DFT results

SOGGA11 predicts that AlIn4PAs4 (Imm2) (+1% uniaxial strain along [100]) has a volume of 27 Å³/atom.
PET-OMat-S (machine-learned potential) predicts that Ag3Ni2Zr (P6/mmm) has a lowest optical phonon at the zone centre (negative if imaginary) of -68.53 cm⁻¹.
OFR2 predicts that Sn2SrBaSe4 (P2/m) has an electron effective mass of 0.24 m_e.
DFT (PBEsol) predicts that Ag2AcBS4 (I222) (-3.6% uniaxial strain along [100], other dimensions held) has a lowest optical phonon at the zone centre (negative if imaginary) of 42.00 cm⁻¹.
r2SCAN meta-GGA predicts that AlBNAs (Pmm2) (on the lattice of AlBNP) has a density of states within about 0.2 eV of the Fermi level of 0.154 states/eV per atom and a mean Fermi velocity of 9.131 10⁵ m/s.
DFT (PBEsol) predicts that AlGa2La2As5 (I-4m2) (remark: without LO-TO splitting) has a highest zone-center phonon of 325 cm-1.
RS-DDH gives HgCdS2 (I-42d) (+0.5% biaxial strain in the (100) plane) a calculated smallest direct gap of 1.124 eV.
PET-MAD-S 1.6+D3(BJ) (machine-learned potential) predicts that chalcopyrite zinc tin antimonide (-2% uniaxial strain along [110]) (remark: without LO-TO splitting) has a highest zone-center phonon of 216 cm-1.